| crystal | symmetry | case | method | remark | top zone-centre optical mode [1/cm] |
|---|---|---|---|---|---|
| molybdenum trisulfide | Imma | (001) biaxial strain, ε = -1% | r²SCAN | without LO-TO splitting | 461 |
| AuSn2Sb | R-3m | - | AM05 | without LO-TO splitting | 116 |